compound & system & functional & remark & solute energy relative to that at its most favourable site in bulk Cu (negative values indicate a segregation tendency) [eV] \\
\hline
interstitial F at the asymmetric 52.2° grain boundary (3 -4 0)/(2 -11 10) (Σ75) in fcc Cu & site ranked 33 of 62 from the most stable by a learned potential, 1.04 solute atoms per nm² & RPBE & not checked against measurements; the solute changed the boundary's structure & -0.52 \\